Simulation summary

*AlH2I → *AlHI + *H on the Al/Ni-terminated NiAl(110) facet / r²SCAN+rVV10//rev-vdW-DF2 (remark: this method puts whole depositions too far uphill) / reaction energy (each species adsorbed separately): -0.32 eV
amorphous HfO2 with 6.7 OH/nm², reaction [C2H3O2]* + Hf(MeCp)2Me2 → Me* + [C2H3O2]Hf(MeCp)2Me* (Hf(MeCp)2Me2 = dimethylbis(methylcyclopentadienyl)hafnium) at a full inhibitor layer of acetic acid (bound by AcOH + OH* → C2H3O2* + H2O; 6.7 per nm²), in-plane cell area 1.19 nm² / optB88-vdW//r²SCAN+rVV10 (remark: not checked against measurements; one patch of a glass that a learned potential made; other bonds change too) / reaction energy (from the separated reactants to the adsorbed products): 0.64 eV
splitting of IrH(PF3)4* into IrH(PF3)3* + PF3* on the mixed aluminum/iridium-terminated IrAl(110) surface / RPBE//rev-vdW-DF2 (remark: this method puts whole depositions too far uphill) / reaction energy (each species adsorbed separately): -2.16 eV
surface reaction cyclo[C(CH2CH3)CH2CH2CH2CH](ads) → cyclo[C(CH2CH3)CH2CH2CHCH](ads) + H(ads) on Mo(110) / rev-vdW-DF2 (remark: not checked against measurements) / reaction energy (each species adsorbed separately): -0.52 eV
pristine rutile TiO2(110), etch step HCl(g) → Cl (on 1 Ti) + H (on 1 O) (HCl splitting its H-Cl bond, starting over Ti and O), 1.15 nm² slab cell / HSE06-D3(BJ)//r²SCAN+rVV10 (remark: not checked against measurements; sensitive to the slab's thickness) / reaction energy (from the separated reactants to the product): -1.61 eV
bare Cu(111), reaction [C2F3O2]* + Ru(tmm)(CO)3 → [C2F3O2]Ru(tmm)(CO)2* + CO (Ru(tmm)(CO)3 = tricarbonyl(trimethylenemethane)ruthenium) at a full inhibitor layer of CF3COOH (bound by CF3COOH → C2O2F3* + ½ H2; 6.1 per nm²), 1.48 nm² cell / rev-vdW-DF2//r²SCAN+rVV10 (remark: not checked against measurements) / reaction energy (from the separated reactants to the adsorbed products): 2.26 eV / reaction energy (from the separated reactants to the separated products): 2.38 eV
formation of SiH3SiH2* and SiH3* from Si3H8* on the Si-terminated (111) face of CoSi2 precoated with silicon at 16.1 at./nm², slab cell with a surface area of 1.12 nm² / r²SCAN+rVV10//rev-vdW-DF2 (remark: not checked against measurements) / reaction energy (each species adsorbed separately): -1.39 eV
Si2H6* → SiH3SiH2* + H* on Si-precovered Ni/Si-terminated NiSi(111) (2.6 Si/nm²), slab cell with a surface area of 1.16 nm² / RPBE//rev-vdW-DF2 (remark: not checked against measurements) / reaction energy (each species adsorbed separately): -0.80 eV
H-covered Si0.25Ge0.75(001)-(2×1) under −3.0% epitaxial strain, commensurate with Si, reaction H* + H* → H2(g) (recombinative desorption) at the two atoms of one dimer (Si-H and Si-H), in-plane supercell area 2.36 nm² / RPBE//r²SCAN+rVV10 (remark: not checked against measurements; one random arrangement of the alloy) / reaction energy (to the separated products): 1.70 eV / reaction energy (to the adsorbed products, before desorption): 1.72 eV / desorption energy of the gaseous product: -0.01 eV
defective α-AlF3(01-12) surface with one AlF3 added as an ad-unit, ligand transfer F* + AlCl(CH3)2 → CH3* + AlFCl(CH3), which hands CH3 to the added Al atom (originally bonded to 5 F; already with 2 CH3 in place of as many F), 1.92 nm² slab cell / rev-vdW-DF2//r²SCAN+rVV10 (remark: not checked against measurements; other bonds change too) / reaction energy (from the separated reactants to the separated products): 0.10 eV / reaction energy (from the separated reactants to the adsorbed products, before desorption): -1.45 eV / desorption energy of the gaseous product: 1.55 eV
fluorinated m-ZrO2(-111) with 18.0 F/nm², ligand transfer F* + Si(CH3)4 → CH3* + SiF(CH3)3, which hands CH3 to a top Zr atom (originally bonded to 5 F and 3 O), 1.33 nm² slab cell / RPBE//r²SCAN+rVV10 (remark: not checked against measurements; other bonds change too; the starting site has a lower form; the surface is metastable, as it has a lower form) / reaction energy (from the separated reactants to the adsorbed products, before desorption): 1.95 eV
AlN(0001), with NH2 on three in four of the top Al atoms and NH3 on the rest, reaction BuPO3H2 → PC4H10O3* + H* (BuPO3H2 = butylphosphonic acid), 1.00 nm² cell / rev-vdW-DF2//r²SCAN+rVV10 (remark: not checked against measurements; the polar slab has an unscreened field) / reaction energy (from the separated reactants to the adsorbed products): -1.43 eV
the reaction SiF2CH3* → CH3* + SiF2* on Si-terminated PtSi(011) (axes b < a < c) / rev-vdW-DF2 (remark: not checked against measurements) / reaction energy (each species adsorbed separately): -0.27 eV
surface reaction CH3CH(CH)NC(CH3)N_ads → CH3CH(C)NC(CH3)N_ads + H_ads on single-crystal Co(0001) / RPBE//rev-vdW-DF2 (remark: not checked against measurements) / reaction energy (each species adsorbed separately): -0.41 eV
the reaction TiCp(NH)* + H* → Ti(NH)* + CpH* on N/Ti-terminated TiN(100) / RPBE//rev-vdW-DF2 (remark: this method puts whole depositions too far uphill) / reaction energy (each species adsorbed separately): 2.43 eV
amorphous Si3N4 with 4.3 NH2 and 4.3 NH per 100 Å² of surface, reaction N-H* + Si(nPr)Cl3 → N-Si(nPr)Cl2* + HCl (Si(nPr)Cl3 = trichloro(propyl)silane), in-plane cell area 1.16 nm² / r²SCAN+rVV10 (remark: not checked against measurements; its edge-sharing tetrahedra may be unusually reactive; one patch of a glass that a learned potential made; the slab has a lower form) / reaction energy (from the separated reactants to the adsorbed products): -0.34 eV / reaction energy (from the separated reactants to the separated products): -0.04 eV / desorption energy of the gaseous product: 0.30 eV
the reaction H2O* → OH* + H* on Al/Rh-terminated RhAl(110) / rev-vdW-DF2 (remark: not checked against measurements) / reaction energy (each species adsorbed separately): -0.64 eV
amorphous SiO2 with 4.1 OH/nm², reaction O-H* + Hf(NMe2)4 → O-Hf(NMe2)3* + HNMe2 (Hf(NMe2)4 = tetrakis(dimethylamido)hafnium) at a full inhibitor layer of 1,2,4-triazole (bound by triazole + OH* → C2H2N3* + H2O; 3.4 per nm²), in-plane cell area 1.45 nm² / rev-vdW-DF2//r²SCAN+rVV10 (remark: not checked against measurements; one patch of a glass that a learned potential made; other bonds change too; the slab has a lower form) / reaction energy (from the separated reactants to the adsorbed products): -1.67 eV / reaction energy (from the separated reactants to the separated products): -1.26 eV
the reaction SiH2F2* → SiH2F* + F* on Si-terminated tetragonal MoSi2(112) / r²SCAN+rVV10//rev-vdW-DF2 (remark: not checked against measurements) / reaction energy (each species adsorbed separately): -1.01 eV
bare W(110) slab, reaction Ru(cymene)(chd) → RuC16H20* + H* + H* (in which further bonds part too; Ru(cymene)(chd) = (1,3-cyclohexadiene)(p-cymene)ruthenium), in-plane cell area 1.13 nm² / rev-vdW-DF2//r²SCAN+rVV10 (remark: not checked against measurements; other bonds change too) / reaction energy (from the separated reactants to the adsorbed products, with the surface annealed): -6.39 eV
reaction Mo((CH3)3CN)2(N(CH3)2)* → Mo((CH3)3CN)(N(CH3)2)* + (CH3)3CN* on Mo/N-terminated β-Mo2N(001) / r²SCAN+rVV10//rev-vdW-DF2 (remark: this method puts whole depositions too far uphill; the program warned about an electronic state) / reaction energy (each species adsorbed separately): 0.09 eV
the reaction Al(CH3)2(Cp)* → Al(CH3)(Cp)* + CH3* on Al/Sc-terminated Al3Sc(111) / optB88-vdW//rev-vdW-DF2 (remark: this method puts whole depositions too far uphill) / reaction energy (each species adsorbed separately): -0.02 eV
reaction Nb(cyclo[CCHCHCHCH])(Cp)* → Nb(Cp)* + cyclo[CCHCHCHCH]* on Si-terminated NbSi2(10-12) / rev-vdW-DF2 (remark: this method puts whole depositions too far uphill; the surface itself rearranges) / reaction energy (each species adsorbed separately): -0.79 eV
RuF* dissociation to Ru* and F* on the Ru(0001) surface / rev-vdW-DF2 (remark: this method puts whole depositions too far uphill) / reaction energy (each species adsorbed separately): 0.70 eV
hydrogenated amorphous silicon carbonitride (a-SiCN:H, 21 at.% H, Si46N32C26H28 cell), reaction Si-N + H2O → Si-OH + H-N of one molecule with one Si-N bond, at one 1.79 Å bond picked for a low transition state and for a low product, with the attacked Si bonded to 1 H and 3 N, and the leaving N to 3 Si at angles of 89° and 120° to the bond / PBE0-D3(BJ) on r²SCAN+rVV10 geometries (remark: the same calculation in r2SCAN+rVV10 missed its lab check on reaction energies; the glass is a bond-switching model; this glass's gap and easiest reactions may be those of defects) / reaction energy (from the free gas and the empty glass, negative if favourable): -1.73 eV
otherwise clean silicon (001)-(2×1) surface, reaction BH2* → BH* + H* (decomposition of an adsorbed fragment; the group's H moves to a surface Si atom that is three or more bonds from its site, and its B atom bonds to a surface Si atom that is two bonds from its site) at neighbouring atoms of two dimers in one row (Si-BH2 and Si-H), in-plane supercell area 2.36 nm² / r²SCAN+rVV10 (remark: not checked against measurements; a state with two lone dangling bonds may have a lower, spin-polarized form; the reference surface isn't in its lowest form; the surface rearranged as it relaxed) / reaction energy: -0.75 eV
reaction (MeCp)* → cyclo[C(CH2)CHCHCHCH]* + H* on Ir(111) / r²SCAN+rVV10//rev-vdW-DF2 (remark: not checked against measurements) / reaction energy (each species adsorbed separately): -0.62 eV
Al(CH3)Br2* dissociation to AlBr2* + CH3* on Al3Ti(110)-Al / rev-vdW-DF2 (remark: this method puts whole depositions too far uphill) / reaction energy (each species adsorbed separately): 0.31 eV
otherwise clean Si(001)-2×1 with one Ga atom in the nearest like top site not bonded to the site, reaction H* + H* → H2(g) (recombinative desorption) at the two atoms of one dimer (Si-H and Si-H), in-plane supercell area 2.36 nm² / RPBE//r²SCAN+rVV10 (remark: not checked against measurements) / reaction energy (to the separated products): 1.69 eV / reaction energy (to the adsorbed products, before desorption): 1.71 eV / desorption energy of the gaseous product: -0.02 eV
glassy Si2N2O, reaction Si-O + H2O → Si-OH + H-O of one molecule with one Si-O bond, scissile bond of 1.63 Å chosen to give a low-energy transition structure, attacked Si center bearing 3 O and 1 N, departing O 2-fold coordinated by Si with a bond angle of 120° / r²SCAN on r²SCAN+rVV10 geometries (remark: the same calculation in r2SCAN+rVV10 missed its lab check on reaction energies; a learned potential made the glass; the attacked bond doesn't fully break) / reaction energy (from the free gas and the empty glass, negative if favourable): -0.50 eV
otherwise clean Si(001)-2×1, with its top three layers of Ge, reaction Cl* + H* → HCl(g) (recombinative desorption) at neighbouring atoms of two dimers in one row (Ge-Cl and Ge-H), in-plane supercell area 2.36 nm² / rev-vdW-DF2//r²SCAN+rVV10 (remark: not checked against measurements; a state with two lone dangling bonds may have a lower, spin-polarized form) / reaction energy (to the separated products): 1.39 eV / reaction energy (to the adsorbed products, before desorption): 1.04 eV / desorption energy of the gaseous product: 0.35 eV
reaction Ni(Me-amd)* + O* → Ni(CH3NC(CH3)NCH2)* + OH* on Ni(111), Me-amd: N,N'-dimethylacetamidinate / rev-vdW-DF2 (remark: this method puts whole depositions too far uphill) / reaction energy (each species adsorbed separately): 0.05 eV